First-principles data

compound, symmetry, case, theory, wire-grid polarizer extinction ratio at 248 nm [dB], wire grid polarizer transmission (248 nm) [%]
Ga2Mn, "P-1, no. 2", "gap: HSE06, wavelength: 248, period: 100, width: 30, height: 150", "Meep, on r²SCAN", 28.4, 55